{"formula": "the reaction Co(acac)2* + H* → Co(acac)* + Hacac* on Si-terminated CoSi2(111)", "case": "Hacac: acetylacetone (enol), acac: acetylacetonate", "xc": "RPBE//rev-vdW-DF2", "remark": "a lower path, on which other bonds change too, may exist; only an estimate, as no saddle converged", "reaction barrier referenced to the separately adsorbed reactants [eV]": 0.49}
{"formula": "conversion of surface-bound MoOCl₃ and Si(CH₃)₃ into surface-bound MoOCl₂ and SiCl(CH₃)₃ on Mo(110)", "xc": "rev-vdW-DF2", "remark": "this method missed its lab check; only an estimate, as no saddle converged", "reaction barrier referenced to the separately adsorbed reactants [eV]": 1.87}
{"formula": "reaction between the adsorbates Ti(N(CH₃)₂)2Cl₂ and Al(CH₃)₂Cl that leaves Ti(N(CH₃)₂)2Cl and Al(CH₃)₂Cl₂ bound to the aluminum-terminated (110) face of gamma-TiAl", "xc": "r2SCAN+rVV10//rev-vdW-DF2", "remark": "the same calculation in rev-vdW-DF2 missed its lab check; the energy of spin polarization is rev-vdW-DF2's; close to its periodic image, so may depend on the cell's size; the slab's lower magnetic state isn't used; further bonds break past the saddle", "reaction barrier referenced to the separately adsorbed reactants [eV]": 0.94}
{"formula": "surface reaction TiI₂* + H* → TiI* + HI* on the Al-terminated Al₃Ti(110) surface", "xc": "r2SCAN+rVV10//rev-vdW-DF2", "remark": "the same calculation in rev-vdW-DF2 missed its lab check; only an estimate, as no saddle converged", "reaction barrier referenced to the separately adsorbed reactants [eV]": 2.08}
{"formula": "conversion of surface-bound cyclo[CCCHCHCHCH] to cyclo[CCCCHCHCH] by O adatoms, with OH* as co-product, on Rh(211)", "xc": "RPBE//rev-vdW-DF2", "reaction barrier referenced to the separately adsorbed reactants [eV]": 1.55}
{"formula": "CCHOH* + O* → CCHO* + OH* on Ru(0001)", "xc": "rev-vdW-DF2", "remark": "this method missed its lab check; the top lies below the separated reactants or products", "reaction barrier referenced to the separately adsorbed reactants [eV]": 0.43}
{"formula": "CH₃C(O)NCH* + O* → CH₃C(O)NC* + OH* on Cu(111)", "xc": "rev-vdW-DF2", "remark": "this method missed its lab check", "reaction barrier referenced to the separately adsorbed reactants [eV]": 0.74}
{"formula": "reaction between adsorbed acetylacetonate and adsorbed atomic oxygen forming CH₃C(O)CC(CH₃)O* and OH* on Ir(111)", "case": "acac: acetylacetonate", "xc": "rev-vdW-DF2", "remark": "this method missed its lab check", "reaction barrier referenced to the separately adsorbed reactants [eV]": 0.83}
{"formula": "reaction TiBr4* + SiH3* → TiBr3* + SiH3Br* on Si-terminated C49-TiSi2(021) (axes a < c < b)", "xc": "RPBE//rev-vdW-DF2", "remark": "the barrier may be too low, as DFT didn't follow the whole path; a lower minimum lies just before the saddle; DFT didn't follow the whole path", "reaction barrier referenced to the separately adsorbed reactants [eV]": 1.15}
{"formula": "surface step NH₃* + Cl* → NH₂* + HCl* on the Al/Co-terminated (110) face of CoAl", "xc": "rev-vdW-DF2", "remark": "this method missed its lab check", "reaction barrier referenced to the separately adsorbed reactants [eV]": 1.72}
{"formula": "the reaction Co(acac)* + O* → Co* + CH3C(O)2CHC(CH3)O* on Co(0001)", "case": "acac: acetylacetonate", "xc": "rev-vdW-DF2", "remark": "this method missed its lab check; only an estimate, as no saddle converged", "reaction barrier referenced to the separately adsorbed reactants [eV]": 1.36}
{"formula": "reaction H2O* + O* → 2 OH* on Ni/Si-terminated NiSi(010) (axes b < a < c)", "xc": "optB88-vdW//rev-vdW-DF2", "remark": "the same calculation in rev-vdW-DF2 missed its lab check", "reaction barrier referenced to the separately adsorbed reactants [eV]": 0.13}
{"formula": "the reaction Ru(Me-amd)2* + H* → Ru(Me-amd)* + HMe-amd* on Ru/Si-terminated CsCl-type RuSi(110)", "case": "HMe-amd: N,N'-dimethylacetamidine, Me-amd: N,N'-dimethylacetamidinate", "xc": "optB88-vdW//rev-vdW-DF2", "remark": "the same calculation in rev-vdW-DF2 missed its lab check; the barrier may be far too high, as the path may not begin at the reactant's lowest pose; DFT didn't follow the whole path", "reaction barrier referenced to the separately adsorbed reactants [eV]": 2.11}
{"formula": "W(CH₃)Cl₄* + H* → WCl₄* + CH₄* on W(110)", "xc": "RPBE//rev-vdW-DF2", "remark": "the path may rise further; only an estimate, as no saddle converged", "reaction barrier referenced to the separately adsorbed reactants [eV]": 1.40}
{"formula": "elementary step H₂O* + Cl* → HCl* + OH* on hexagonal MoSi₂(101̄1) with Si termination", "xc": "RPBE//rev-vdW-DF2", "reaction barrier referenced to the separately adsorbed reactants [eV]": 0.51}
{"formula": "surface reaction Al(C₂H₅)₃* + NiCl₂* ⟶ Al(C₂H₅)₃Cl* + NiCl* on the Al/Ni-terminated NiAl(110) slab", "xc": "r2SCAN+rVV10//rev-vdW-DF2", "remark": "the same calculation in rev-vdW-DF2 missed its lab check; the saddle is only one stage's, and another may be higher; DFT didn't follow the whole path", "reaction barrier referenced to the separately adsorbed reactants [eV]": 1.03}
{"formula": "surface step SiI* + H* → HI* + Si* over Si-terminated Mo₅Si₃(110)", "xc": "optB88-vdW//rev-vdW-DF2", "remark": "the same calculation in rev-vdW-DF2 missed its lab check", "reaction barrier referenced to the separately adsorbed reactants [eV]": 1.85}
{"formula": "surface step HCl* + O* → OH* + Cl* over Si-terminated WSi₂(112) (tetragonal phase)", "xc": "optB88-vdW//rev-vdW-DF2", "remark": "the same calculation in rev-vdW-DF2 missed its lab check; the surface itself rearranges; a lower minimum lies just before the saddle; the top lies below the separated reactants or products", "reaction barrier referenced to the separately adsorbed reactants [eV]": -0.03}